DFT results

- CsH5I2O6F4 in #14: r2SCAN meta-GGA theoretical direct band gap 4.53 eV, theoretical band gap including spin-orbit coupling 4.40 eV
- C8H11Br3Ti in P-1: r²SCAN+rVV10 theoretical direct band gap 2.39 eV
- Ca2CoZrO6 in #14: r²SCAN+U theoretical direct band gap 1.63 eV
- K2Ag2TeO6 in #12: HSE06 hybrid DFT theoretical direct band gap 2.06 eV, theoretical band gap including spin-orbit coupling 1.97 eV
- C12H10Na2O6P2 in C2/c: HSE06 hybrid DFT theoretical direct band gap 4.03 eV, theoretical band gap including spin-orbit coupling 4.01 eV
- C13H13F3O3S in #9: HSE06 hybrid DFT theoretical direct band gap 4.93 eV, theoretical band gap including spin-orbit coupling 4.89 eV
- Ti4MoTe4 in #87: HSE06 hybrid DFT theoretical direct band gap 0.22 eV
- langasite-type La3Zn3Ge2SbO14: HSE06 hybrid DFT theoretical direct band gap 4.84 eV, theoretical band gap including spin-orbit coupling 4.77 eV, theoretical minimum direct band gap with spin-orbit coupling 4.83 eV